First-principles data

NaBi [P63/mmc] / vdW-DF-C09 / calculated energy band gap: 0.00 eV; vs experimental value: NaBi (L1_0, P4/mmm): band gap = 0 eV (a metal, no gap)
C2H4N2S2 [P21/c], at 4 GPa / r2SCAN+D4 / calculated energy band gap: 2.31 eV
HfZr2Co9 [R-3m] / SOGGA / calculated energy band gap: 0.00 eV
Pb4CdS2Se3 [R3m], at 8 GPa / DFT-HSE06 (remark: doubtful) / calculated energy band gap: 0.50 eV